rev-vdW-DF2 predicts that CCCHO adsorbed on Cu(111) has a nearest surface Cu distance from adsorbate C of 1.88 angstrom, a nearest surface Cu distance from adsorbate O of 2.08 angstrom, a maximum C–C bond distance in the adsorbate of 1.40 angstrom, a carbon–hydrogen bond length in the adsorbate of 1.10 angstrom and a carbon–oxygen bond length in the adsorbate of 1.27 angstrom.